Simulation summary

With r²SCAN, we obtain for LaAlO₃ (P6₃/mmc) a net magnetic moment of 0.00 μB per atom.